{"formula": "Sr-celsian (SrAl2Si2O8)", "sg": "#15", "xc": "r2SCAN+rVV10", "V/N [A^3/atom]": 13.4}
{"formula": "cubic NaBa4Bi3O12", "sg": "#229", "xc": "r²SCAN", "mass per unit volume [g/cm³]": 7.36, "decomposition energy ΔEd (compound minus competing phases) [meV atom⁻¹]": -35, "atomization energy per atom [eV atom⁻¹]": 4.50}
{"formula": "Y2ZrH8", "sg": "R-3m", "xc": "r²SCAN", "V/N [A^3/atom]": 9.5}
{"formula": "rhombohedral PtSn3SiO4", "sg": "#160", "xc": "r2SCAN+rVV10, calibrated", "tin-119 chemical isomer shift [mm/s]": 2.23}
{"formula": "rhombohedral Sc2O3", "sg": "#167", "xc": "GW (G₀W₀@r2SCAN)", "computed bandgap [eV]": 6.83, "lab value": "Sc2O3 (cubic, Ia-3): band gap = 6.0 eV"}
{"formula": "Y3Sc6Tl2PbC3", "sg": "P4/mmm", "xc": "isotropic Eliashberg theory in r2SCAN", "r2SCAN superconducting transition temperature from isotropic Eliashberg theory [K]": 0.0}
{"formula": "hexagonal YRh6Ge4", "sg": "#187", "xc": "r²SCAN", "volume-normalized absorption cross-section of a small spherical particle in water, averaged over λ = 700–1350 nm [μm² per μm³]": 4.5, "volume-normalized absorption cross-section of a small spherical particle in water, averaged over λ = 400–700 nm [μm² per μm³]": 14.1}
{"formula": "AlB3", "sg": "R-3m", "xc": "PBEsol", "ω_log [meV]": 55.2, "London magnetic penetration depth of the defect-free crystal [nm]": 36, "ξ_clean [nm]": 54, "Fermi-surface variation of the superconducting energy gap Δ [%]": 80, "product λ⟨ω²⟩ of EPC constant and mean square phonon frequency [meV²]": 3117}
{"formula": "monoclinic Na2ZnGeS4", "sg": "#7", "xc": "r²SCAN", "V/N [A^3/atom]": 23.1}
{"formula": "L12 ZrIr3", "sg": "Pm-3m", "xc": "r²SCAN", "lowest principal value of ρe-ph at 300 K from the r2SCAN functional [μΩ cm]": 9.36}
{"formula": "orthorhombic ScOI", "sg": "#59", "xc": "HSE06", "computed bandgap [eV]": 3.15}
{"formula": "triclinic Li3La7(BO3)8", "sg": "#1", "case": "gap: HSE06, wavelength: 266, thickness: 500", "xc": "r2SCAN with independent particles and HSE06's gap, at long wavelengths", "zero-frequency IPA refractive index n(0)": 1.80, "zero-frequency birefringence at the independent-particle level": 0.059}
{"formula": "rhombohedral Li4AuH3", "sg": "#166", "xc": "r²SCAN", "minimum plasma energy over polarizations [eV]": 0.90, "planar-surface αs [%]": 55, "ratio of the second-largest to the largest principal plasma energy": 1}
{"formula": "rhombohedral TiSe2", "sg": "#166", "xc": "r2SCAN+D4", "mass per unit volume [g/cm³]": 4.95, "Fermi-level density of states [per eV per atom]": 0.176, "lab value": "TiSe2 (hexagonal, P-3m1): density = 5.26 g/cm³"}
{"formula": "Ge2ICl3", "sg": "Cm", "xc": "r2SCAN+rVV10", "V/N [A^3/atom]": 32.6}
{"formula": "tetragonal Li2BePCl", "sg": "#129", "xc": "r²SCAN", "mass per unit volume [g/cm³]": 2.03, "decomposition energy ΔEd (compound minus competing phases) [meV atom⁻¹]": 16, "atomization energy per atom [eV atom⁻¹]": 3.54}
{"formula": "rhombohedral Rb3Au3P2", "sg": "#166", "xc": "r2SCAN+rVV10", "computed Eg^dir [eV]": 1.51}
{"formula": "orthorhombic Pt2Al", "sg": "#62", "xc": "r2SCAN+rVV10", "V/N [A^3/atom]": 14.4}
{"formula": "rhombohedral K3Pb3BiO6", "sg": "#146", "xc": "HSE06 with spin-orbit coupling", "HSE06 Rashba coefficient αR at the VBM [eV Å]": 0.17, "overall single-axis fraction of the CBM spin texture (HSE06) [%]": 44, "offset of the smallest direct gap above the band gap from the HSE06 hybrid functional with spin-orbit interaction [eV]": 0.01, "overall uniaxial spin fraction at the valence band maximum in HSE06 [%]": 63, "ΔE_valley (VBM, HSE06) [meV]": 0.000}
{"formula": "tetragonal BaMg2GeSi", "sg": "#107", "xc": "phonons alone in PBEsol, at 300 K", "electron mean free path at 300 K [nm]": 9.7}
{"formula": "monoclinic Na2TeO3", "sg": "#14", "xc": "r2SCAN+rVV10", "computed bandgap [eV]": 3.52}
{"formula": "CsSbO2", "sg": "Pbcm", "xc": "the Bethe-Salpeter equation (on r2SCAN's bands)", "BSE-calculated electron–hole binding energy of the lowest-lying spin-singlet exciton [eV]": 1.115, "energy of the first bright exciton relative to the lowest singlet exciton [meV]": 0.000, "energy difference ΔE between the first non-dark singlet state and the lowest singlet state [meV]": 0.000, "first bright exciton's total oscillator strength [per nm³]": 1.46, "lowest bright exciton oscillator strength for optimally polarised light [per nm³]": 4.4, "exciton singlet–triplet splitting [meV]": 420.1}
{"formula": "monoclinic LaSe2", "sg": "#14", "xc": "r2SCAN+rVV10", "lattice thermal conductivity along the least conductive direction at 300 K (BTE, r2SCAN) [W/mK]": 2.29, "relative coherence contribution to the lattice thermal conductivity at 300 K (dispersion-corrected r2SCAN) [%]": 7, "average frequency-normalised phonon broadening at 300 K from r2SCAN including dispersion interactions [%]": 1.3, "ratio of κL in the most conductive direction to that in the least conductive at 300 K (Boltzmann transport, r²SCAN)": 1.18, "phonon MFP at 50% of cumulative κL at 300 K from the Boltzmann transport equation with r2SCAN [nm]": 18.2, "isotropic average of the lattice thermal conductivity tensor at 300 K without isotopic disorder (phonon Boltzmann equation, r2SCAN meta-GGA) [W/mK]": 2.56}
{"formula": "rhombohedral Pd6Pt9P2", "sg": "#148", "xc": "r²SCAN", "V/N [A^3/atom]": 15.2}
{"formula": "tetragonal Cd5Sb2Br4", "sg": "#82", "xc": "HSE06", "computed Eg^dir [eV]": 1.64}
{"formula": "orthorhombic Li2PdCu", "sg": "#71", "xc": "r²SCAN", "V/N [A^3/atom]": 13.1}
{"formula": "Li2RhH2", "sg": "I4/mmm", "xc": "phonons alone in r2SCAN, at 300 K", "electron MFP at 300 K from r²SCAN [nm]": 16.8}
{"formula": "CsXeF7", "sg": "P213", "xc": "r2SCAN, of the electrons alone, at long wavelengths", "RI": 1.561, "linear birefringence": 0.000}
{"formula": "tetragonal KAlAs2", "sg": "#136", "xc": "r2SCAN+rVV10", "E_f [eV atom⁻¹]": -0.59}
{"formula": "Li4MnZr2I12", "sg": "P-31m", "xc": "r2SCAN+rVV10", "mass per unit volume [g/cm³]": 4.86, "decomposition energy ΔEd (compound minus competing phases) [meV atom⁻¹]": 84, "atomization energy per atom [eV atom⁻¹]": 3.16}
{"formula": "orthorhombic ZrIn2", "sg": "#65", "xc": "r²SCAN", "mass per unit volume [g/cm³]": 8.01, "atomization energy per atom [eV atom⁻¹]": 3.89, "Fermi-level density of states [per eV per atom]": 0.352}
{"formula": "orthorhombic Zn2F5", "sg": "#65", "xc": "r2SCAN+rVV10", "width of the transparency window above the lowest plasmon [eV]": 10.60, "hyperbolic bandwidth [eV]": 1.08, "chroma in the L*a*b* color space": 13, "lightness L*": 71, "a*": 3, "CIE 1976 colour parameter b*": 13}